Formula & Symmetry & Case & Theory & Result \\
\hline
Ru2PdPtO8 & Immm & - & optB86b-vdW & D(E) averaged from about 0.4 eV below to about 0.4 eV above E_F 0.612 states/eV per atom \\
CrPt2Pd & P4/mmm & - & HSE03 & D(E) averaged from about 0.4 eV below to about 0.4 eV above E_F 0.793 states/eV per atom; spin polarisation near the Fermi level 44.70 %; highest spin magnetic moment among all atomic sites 3.551 μ_B \\
Al2GaPd2 & C2/m & - & HSE & D(E) averaged from about 0.4 eV below to about 0.4 eV above E_F 0.204 states/eV per atom \\
FeNi3Zr8 & P422 & - & GGA-PBEsol & D(E) averaged from about 0.4 eV below to about 0.4 eV above E_F 1.175 states/eV per atom; G_H 26.32 GPa; Hill-averaged Young's modulus 73.91 GPa; ω_max(Γ) of the simulation cell 221.8 cm⁻¹; excess enthalpy over a mechanical mixture of I4/mcm Zr2Ni and I4/mcm Zr2Fe 4.884 meV/atom; Poisson's ratio (Voigt–Reuss–Hill average) 0.404 \\
W2IrNi & Pmmm & - & r²SCAN & D(E) averaged from about 0.4 eV below to about 0.4 eV above E_F 0.637 states/eV per atom; ω_max(Γ) of the simulation cell 242.0 cm⁻¹ \\
AuNiSn4 & P4/mmm & - & SOGGA & D(E) averaged from about 0.4 eV below to about 0.4 eV above E_F 0.460 states/eV per atom \\
La3Pt6Cu2Au & C2/m & - & r²SCAN & D(E) averaged from about 0.4 eV below to about 0.4 eV above E_F 0.261 states/eV per atom; ω_max(Γ) of the simulation cell 168.7 cm⁻¹ \\
Cu2GeSTe2 & Cm & - & r2SCAN+D3(BJ)-ATM & D(E) averaged from about 0.4 eV below to about 0.4 eV above E_F 0.282 states/eV per atom \\
C5GeSi5Sn & P3m1 & pressurized to 10 GPa & GFN1-xTB (tight binding) & D(E) averaged from about 0.4 eV below to about 0.4 eV above E_F 0.086 states/eV per atom \\
Mg2PdZn & Immm & - & GGA-PBEsol & D(E) averaged from about 0.4 eV below to about 0.4 eV above E_F 0.303 states/eV per atom \\
Al3AsIn4N6 & R3m & - & HSE12 & D(E) averaged from about 0.4 eV below to about 0.4 eV above E_F 0.034 states/eV per atom \\
CrAu5 & Pmmm & - & MS0 & D(E) averaged from about 0.4 eV below to about 0.4 eV above E_F 0.366 states/eV per atom; highest spin magnetic moment among all atomic sites 3.771 μ_B \\